BaSrTi2O6 in Imm2, neutral titanium-site vacancy (V_Ti), 30-atom simulation cell; DFT (PBE); theoretical widest gap near the Fermi level: 2.256 eV; theoretical gap between filled and empty levels: 0.000 eV; vs experiment: Ba0.5Sr0.5TiO3 (alloy, Pm-3m): optical gap 3.2 eV (film, spin-coated at 8000 rpm on Si, annealed at 850 C, Tauc plot from reflectance)